Simulation summary

monoclinic K2PbF4 (P2_1/c, No. 14) was studied in G0W0 for the filled bands (from r2SCAN, with r2SCAN's spin-orbit coupling), where its calculated G0W0 band gap equals 7.24 eV, its G₀W₀ quasiparticle bandwidth of the highest group of valence bands equals 1.06 eV, its calculated excess of E_g over the width of the uppermost valence manifold at the G0W0 level equals 6.18 eV, its depth of the outermost core band below the VBM (G0W0) equals 12.46 eV, its interband gap just above the uppermost core band equals 5.98 eV and its calculated excess of E_g over the outer-core-to-VBM energy separation at the G0W0 level equals -5.23 eV.